DFT results

Cl4 Cu1 Ni1 [Cmmm] by PET-OMat-S (machine-learned potential) (remark: doubtful: it relaxed to a cell whose proportions differ from the given one's by over 8%) → lowest zone-center optical phonon frequency (negative if imaginary) 30.44 cm-1
PbGeO2 [Cm], on the lattice of SnGeO2 by HSE06@PBE → calculated min. direct gap 2.477 eV
Mo1 S4 W1, sheet by PBE0@PBE → electron affinity (EA) 3.45 eV
Ba4 O12 Sn1 Zr3 [P4/mmm] by DFT-PBEsol → lowest zone-center optical phonon frequency (negative if imaginary) 58.87 cm-1
Br1 Ge1 I2 Rb1 [Cm] by MACE-MPA-0 (machine-learned potential) → heat of formation -1.05 eV per atom
TiIrO4 [Cmmm], +2% uniaxial strain along [001] by TPSS → density of electronic states g(E) within roughly 0.2 eV on either side of the Fermi level 0.375 states/eV per atom
Cu3 Sb4 V2 [P6<sub>3</sub>/mmc] by DFT-PBEsol → density of electronic states g(E) within roughly 0.4 eV on either side of the Fermi level 0.453 states/eV per atom
MnPt3O8 [C2/m], -0.75% biaxial strain in the (001) plane by DFT-PBE → magnetic moment per atom 0.25 μB per atom